First-principles data

Formula; Case; Theory; Remark; Dissociation energy at 0 K [eV]
the gas-phase dissociation Zr(MeCp)2Me(OMe)⁻ → Zr(MeCp)Me(OMe) + MeCp⁻; -; ωB97M-V//ωB97X-D3(BJ); "not checked against measurements; the ion is at best metastable"; 2.31
gas-phase dissociation RhCp(NCMe)⁻ → Rh(NCMe) + Cp⁻; NCMe: acetonitrile; ωB97M-V//ωB97X-D3(BJ); "not checked against measurements; spin-contaminated"; 1.54
gas-phase dissociation Ta(O)H(OiPr)2⁻ → TaO(OiPr)2 + H⁻; -; ωB97M-V//ωB97X-D3(BJ); "not checked against measurements; the ion is at best metastable; a dipole-bound anion wouldn't show in this basis"; 2.72
YH2 + H⁺ dissociation channel of the isolated, rearranged YH3⁺ ion; -; ωB97M-V//ωB97X-D3(BJ); not checked against measurements; 9.10
gas-phase elimination of atomic chlorine from SiCl4⁺ yielding SiCl3⁺; -; ωB97M-V//ωB97X-D3(BJ); not checked against measurements; 1.11
reaction Ir(NH2)2⁺(g) → Ir(NH2)(g) + NH2⁺(g); -; ωB97M-V//ωB97X-D3(BJ); "not checked against measurements; a ground state's spin is unsure"; 6.67
gas-phase dissociation AlMe⁺ → Al + CH3⁺; -; ωB97M-V//ωB97X-D3(BJ); not checked against measurements; 5.12
gas-phase dissociation InHMe2⁻ → InHMe⁻ + CH3; -; ωB97M-V//ωB97X-D3(BJ); not checked against measurements; 1.77
gas-phase dissociation ZnMe(tBu)⁺ → ZnMe⁺ + tBu; -; ωB97M-V//ωB97X-D3(BJ); not checked against measurements; 2.05
the gas-phase dissociation AlH(NHtBu)⁺ → Al(NHtBu)⁺ + H; -; ωB97M-V//ωB97X-D3(BJ); not checked against measurements; 3.45
gas-phase dissociation Ir(allyl)(CO)3⁺ → Ir(CO)3⁺ + allyl; -; ωB97M-V//ωB97X-D3(BJ); not checked against measurements; 2.98
gas-phase dissociation TiCl3(NEtMe)⁺ → TiCl2(NEtMe) + Cl⁺; -; ωB97M-V//ωB97X-D3(BJ); "not checked against measurements; the ion is at best metastable"; 8.31
breakup of the loosely bound anionic complex SiCl2(AsH3)⁻ into free Cl⁻ and neutral SiCl(AsH3) in vacuum; -; ωB97M-V//ωB97X-D3(BJ); not checked against measurements; 1.84
the gas-phase dissociation SnMeCl2⁺ → SnMeCl + Cl⁺; -; ωB97M-V//ωB97X-D3(BJ); not checked against measurements; 7.71
the gas-phase dissociation Sb(SiH3)⁻ → Sb⁻ + SiH3; -; ωB97M-V//ωB97X-D3(BJ); not checked against measurements; 2.84
the gas-phase dissociation ZrCl2(OEt)⁻ → ZrCl(OEt)⁻ + Cl; -; ωB97M-V//ωB97X-D3(BJ); not checked against measurements; 5.25
gas-phase elimination of atomic sulfur from CS2⁺ yielding CS⁺; -; ωB97M-V//ωB97X-D3(BJ); not checked against measurements; 6.10
gas-phase fragmentation of the RhCl(PF3)⁻ anion to Rh(PF3)⁻ and atomic chlorine; -; ωB97M-V//ωB97X-D3(BJ); "not checked against measurements; unsure, as CCSD(T) disagrees"; 5.03
the gas-phase dissociation TaI⁻ → Ta⁻ + I; -; ωB97M-V//ωB97X-D3(BJ); "not checked against measurements; includes a large, rough spin-orbit shift; an atom's spin-orbit lowering may be too small"; 4.32
gas-phase dissociation ZrCl3(OtBu)⁻ → ZrCl2(OtBu) + Cl⁻; -; ωB97M-V//ωB97X-D3(BJ); not checked against measurements; 2.44
gas-phase dissociation GeMe3(tBu)⁺ → GeMe2(tBu)⁺ + CH3; -; ωB97M-V//ωB97X-D3(BJ); not checked against measurements; 1.56
the gas-phase dissociation InMe(nBu)⁻ → InMe + nBu⁻; -; ωB97M-V//ωB97X-D3(BJ); not checked against measurements; 2.24
gas-phase dissociation AlCl2(NEtMe)⁺ → AlCl(NEtMe)⁺ (rearranged) + Cl; -; ωB97M-V//ωB97X-D3(BJ); not checked against measurements; 3.38
gas-phase dissociation Ta(NEt)Cl3⁺ → TaCl3 + NEt⁺ (rearranged); -; ωB97M-V//ωB97X-D3(BJ); "not checked against measurements; a ground state's spin is unsure; spin-contaminated"; 3.62